Calculations on tetragonal YNbO₄ [P-4m2] (under 20 GPa pressure) with r2SCAN yield a volume change of -8.556 %.
Calculations on tetragonal LaYAl₂O₆ [P4/mmm] (under 20 GPa pressure) with PBEsol yield a volume change of -7.665 %.
Calculations on D022 VNi₃ (under 3 GPa pressure) with PBEsol yield a volume change of -1.204 %.
Calculations on rhombohedral Al₄C₂Ge [R3m] (under 8 GPa pressure) with LDA yield a volume change of -7.601 %.
With PBE, we obtain for tetragonal ordered GeS₀.₅Te₀.₅ [P4/mmm] (under 3 GPa pressure) a volume change of -4.889 %.
Calculations on tetragonal Ag₂Cu₂PF [P4mm] (under 5 GPa pressure) with LDA yield a volume change of -8.740 %.
With PBE, we obtain for hexagonal ScHf₅ [P-62m] (under 2 GPa pressure) a volume change of -1.947 %.
Calculations on rhombohedral Li₂BiNbO₆ [R-3] (under 2 GPa pressure) with PBE yield a volume change of -1.615 %.
With PBE, we obtain for rhombohedral ordered In₀.₄Ga₀.₄Al₀.₂P [R3m] (under 0.5 GPa pressure) a volume change of -0.712 %.
Calculations on rhombohedral CsBiF₄ [R-3m] (under 1.5 GPa pressure) with r2SCAN yield a volume change of -2.772 %.
With rev-vdW-DF2, we obtain for hexagonal Al₂PBr [P-6m2] (under 8 GPa pressure) a volume change of -15.89 %.
With PBE, we obtain for hcp Sn [P63/mmc] (at 1.5 GPa) a volume change of -3.352 %.